| formula | system | method | remark | result |
|---|---|---|---|---|
| bare Pd(111) | O atom (in ClMoO2; bonded to Mo) of the adsorbed product of the step MoO2Cl2 → MoO2Cl* + Cl*, coverage 0.95 per nm² | PBEsol ΔSCF on r2SCAN+rVV10 geometries | its lab check passed, but had no case like this; the product may have lower forms | O 1s BE (vs. E$_F$, one-point calibration to experiment) 529.66 eV |
| interstitial H near the interface of nitrided SiO2 on 4H-SiC(11-20) | 3.8 Å into the 4H-SiC from interface 2, bonded to 1 C + 1 Si at charge +1, bonded to 3 Si at charge -1 | HSE | one site in one model | spin-only total magnetic moment of the supercell, charge state 0 1 μ_B; Q(H) from IAO analysis, charge state 0 0.02 e; peak single-atom spin from Hirshfeld population analysis, on H, in the 0 charge state 0.28 μ_B |
| O interstitial in amorphous In-Ga-Zn-O (In:Ga:Zn = 1:4:1) | at a site where it rests at charge 0 as a peroxide ion, with O bonded to Zn at 1.96 Å, Ga at 2.08 Å, and O bonded to Ga at 1.88 Å, Zn at 2.08 Å, Fermi level at the conduction band minimum, against ½O2 | HSE | a learned potential made the glass; not checked against measurements, and a related check on crystals missed; one site in one model | energy of formation for charge state 0 0.73 eV; energy of formation for charge state -2 -0.92 eV |
| (Y, F) co-doped rutile TiO$_2$ with 2 Y replacing Ti and 2 F replacing O in 8 formula units | lowest arrangement found, stress-free, space group P1 | r2SCAN+rVV10 | not checked against measurements; the rutile cell is partly reconstructed | effective number of neighbours coordinating yttrium 6.2; maximum displacement d$_{max}$ of Y from its ideal site 0.47 Å; maximum displacement d$_{max}$ of O from its ideal site 0.61 Å; maximum displacement d$_{max}$ of F from its ideal site 0.45 Å |
| amorphous InGaZnO4 of low density (5.24 g/cm³) | In atom (with a share of the trapped electrons; neighbours O at 2.07, 2.12 and 2.23 Å; nearest metal Ga at 2.67 Å; 1.41 Å from the defect) at an O vacancy (charge 0; the missing O was bonded to 1 In, 1 Ga and 1 Zn; nearest metals In at 1.4 Å, Ga at 1.4 Å, Zn at 2.6 Å, Zn at 3.4 Å and Zn at 3.5 Å) | r²SCAN | such values missed their lab check, which had only other elements; a learned potential made the glass | C_Q (e²qQ/h) of ¹¹⁵In 387 MHz; electric field gradient asymmetry parameter 0.84 |
| gas-phase dissociative electron attachment e⁻ + SnMe2(tBu) → SnMe2⁻ + tBu | - | r2SCAN-D4//ωB97X-D3(BJ) | not checked against measurements | thermodynamic threshold (T = 0 K) 0.28 eV |
| Pbcn-phase HfO$_2$ with Cd substituting 3.12% of the cations, compensated by O vacancies at 1.56% of O sites | stress-free, one quasi-random Hf31CdO63 cell | LDA | not checked against measurements | minimum pseudocubic lattice parameter 4.909 Å; intermediate pseudocubic lattice parameter 5.142 Å; max(a$_{pc}$, b$_{pc}$, c$_{pc}$) 5.600 Å |
| c-BN | V$_{\mathrm{B}}$ center, charge -1, spin 1, about Cs symmetry, nucleus: N with 3 B at 1.49 to 1.51 Å, 2.76 Å from the atom with the most spin | HSE | - | p-orbital spin population in the atom's PAW sphere 0.260 electrons |
| SiHCl/TiSi(210) (Si termination, lattice parameters b < c < a) | - | optB88-vdW//rev-vdW-DF2 | the same calculation in rev-vdW-DF2 missed its lab check | energy of formation from SiH$_4$(g), HCl(g) and H$_2$(g) -1.59 eV |
| non-crystalline In–Ga–Zn oxide with [In]:[Ga]:[Zn] = 2:1:2 | Ga atom (bonded to 5 O; 2.52 Å from the defect) at interstitial H (charge +1; as a hydroxyl; nearest metals Zn at 2.4 Å, In at 2.5 Å, Ga at 2.5 Å, Ga at 2.5 Å and Zn at 2.6 Å) | LAK on r2SCAN geometries | such values missed their lab check; a learned potential made the glass | C_Q (e²qQ/h) of ⁷¹Ga 11.7 MHz |
| bare TiN(100) | ordered monolayer of the thiol C10H5F17S (R-SH → RS* + ½ H2, R = 1H,1H,2H,2H-perfluorodecyl), 2.8 molecules per nm², 1 per cell | BEEF-vdW on rev-vdW-DF2 geometries | not checked against measurements | grafting energy per molecule from the vapour onto the ungrafted surface (favourable when negative) -1.84 eV; work function of the unfunctionalized surface 3.15 eV |
| bare Ru(0001) | Al atom (bonded to 3 N, and to 3 Ru of the surface) of intact adsorbed Al(NMe2)3, coverage 0.99 per nm² | RPBE ΔSCF on r2SCAN+rVV10 geometries | its lab check passed, but had no case like this; its calibration, in a metal, may not carry over | Al 2p3/2 BE (vs. E$_F$, one-point calibration to experiment) 73.36 eV |
| gaseous SeHI | name: hydridoiodoselenium | B2GP-PLYP-D3(BJ)//ωB97X-D3(BJ) | not checked against measurements | VIE 8.84 eV; AIE 8.84 eV; adiabatic electron affinity E$_{ea}$ 1.90 eV |
| amorphous form of Ga$_2$O$_3$ | Ga atom (neighbours O at 1.89, 1.94, 1.99 and 2.04 Å; nearest metal Ga at 2.94 Å; 2.64 Å from the defect) with the most spin in its sphere at an O vacancy holding one H (charge 0; as H on metal; the missing O was bonded to 3 Ga; nearest metals Ga at 1.8 Å, Ga at 2.0 Å, Ga at 2.6 Å, Ga at 2.7 Å and Ga at 3.0 Å) | r²SCAN | a learned potential made the glass; it may ionize in a larger cell; this form is never the stable one in HSE06 | atomic s spin population ρ$_s$ in the PAW sphere 0.136 electrons; p-orbital spin population in the atom's PAW sphere 0.072 electrons; net spin of d character in the atom's projector augmented-wave sphere 0.007 electrons |
| clean (111) surface of copper | Ti atom (in C6H18N3Ti; bonded to 3 N, and to 3 Cu of the surface) of the adsorbed product of the step Ti(NMe2)4 → Ti(NMe2)3* + NMe2*, coverage 1.14 per nm² | RPBE ΔSCF on r2SCAN+rVV10 geometries | not checked against measurements; the product may have lower forms; less sure for a transition metal in a compound | core-level Ti 2p3/2 binding-energy shift (relative to Ti bonded to 4 N in gaseous Ti(NMe2)4, after adding the adsorbate-free surface's work function) -0.60 eV |
| O in-diffusion at θ-CuAl$_2$(001) (Al termination) | the most weakly bound atom of an adsorbed layer of 5.5 O atoms/nm² (4 per cell), with the others left on the surface, from its most stable site on the surface to that up to 2.15 Å deep | r2SCAN+rVV10 on rescaled rev-vdW-DF2 geometries | not checked against measurements | ZPE-uncorrected overall barrier 2.05 eV |
| reactant-complex minimum on the gas-phase potential energy surface for the protolysis TaCl$_5$ + HN(CH$_3$)$_2$ → Ta(N(CH$_3$)$_2$)Cl$_4$ + HCl | singlet | ωB97M-V//ωB97X-D3(BJ) | not checked against measurements | ΔH_298 with respect to the isolated reactants -131.7 kJ mol⁻¹ |
| H-decorated O vacancy near the interface of amorphous SiO$_2$ on amorphous InGaZnO$_4$ (interface model 2) | 6.4 Å into the amorphous InGaZnO4 from interface 2 | HISS | one site in one model; shallow levels aren't counted; the passivant doesn't stay bonded at the defect; includes a wider rearrangement of the stack | charge state stable throughout the band gap of amorphous InGaZnO$_4$ 3 e |
| W in place of one Ni atom 4.2 Å below the Al/Ni-terminated NiAl(110) surface | - | BEEF-vdW on rescaled rev-vdW-DF2 geometries | the same calculation in rev-vdW-DF2 missed its lab check on pure metals | E$_f$(W_Ni) vs. solid W and FM bulk Ni 2.39 eV |
| BMe3 adsorbed on bare Rh(111) | coverage 1.01 per nm², intact | r2SCAN+rVV10 | - | total Bader charge summed over the adsorbate atoms, net of nuclear charge -0.11 e; ΔΦ$_{ads}$ -0.87 eV |
| AlCl3 on the (0001) face of low-quartz SiO2 bearing 9.7 geminal silanol groups per nm² | adsorbed as the whole molecule, 0.70 per square nanometre | HSE06-D3//r2SCAN+rVV10 | the same calculation in r2SCAN+rVV10 missed its lab check | adsorption energy using one-half the total energy of free Al$_2$Cl$_6$ as the zero -0.97 eV |
| bare TiC(100) versus amorphous HfO2 with 6.7 OH per nm² | initial uptake of MoO2Cl2 after the inhibitor (dimethylamino)trimethylsilane (100 Pa; a layer with a one-molecule gap in each cell wherever it stays), precursor at 10 Pa | transition-state theory on r2SCAN+rVV10 (no better than guessing on published processes) | this method missed its lab check on sticking probabilities; first steps on ideal surfaces, not a film's selectivity; one patch of a glass that a learned potential made; this approach missed its lab check on selectivity | orders of magnitude in uptake-rate ratio, TiC(100) over HfO$_2$, at 250 °C 0.0 |
| aqueous cleavage of the Si-N bond of Si(NH2)2-NH in the ring Si(NH2)2NH(SiH2NH) (a cluster model of silicon nitride) by water | 3 further explicit waters, in pure water, a second alternative to the lowest path found, associative path | ωB97M-V/C-PCM//B3LYP-D4 | this method missed its lab check; ωB97M-V's Si-N barriers are far below those from measured etch rates | Gibbs energy of activation at 25 °C taken as the largest increase from the reactants or any preceding minimum 81.7 kJ mol⁻¹ |
| amorphous ZrSiO4 | one He atom, at one cell's lowest site, centred 2.78 Å from the nearest atom of the undisturbed glass, closest contact He to O 2.79 Å | PBE0-D3(BJ) on r2SCAN+rVV10 geometries | not checked against measurements; a learned potential made the glass | solution energy (relative to the free gas, negative if bound) -0.04 eV |